DFT results

Formula & Symmetry & System & Functional & Remark & Result \\
\hline
decomposition of adsorbed HI to H and I adatoms over aluminum-terminated gamma-TiAl(110) & - & - & optB88-vdW//rev-vdW-DF2 & not checked against measurements & reaction energy E_rxn, non-interacting separate adsorbates -1.74 eV \\
ZnInGaO4 & R3m & Mg on Ga's site, ordered model, charge -1 & GGA-PBEsol & - & interatomic separation r(Mg-O) for the 3 O atoms closest to Mg 1.99 Å; spring constant along the Mg–O axis for each of the 3 nearest O atoms 5.0 eV/Å²; interatomic distance r(Mg–O) to the 4th closest O atom 2.03 Å; bond-stretching force constant k between Mg and its 4th closest O atom 3.8 eV/Å²; interatomic distance r(Mg–O) to the 5th closest O atom 2.05 Å; bond-stretching force constant k between Mg and its 5th closest O atom 3.2 eV/Å² \\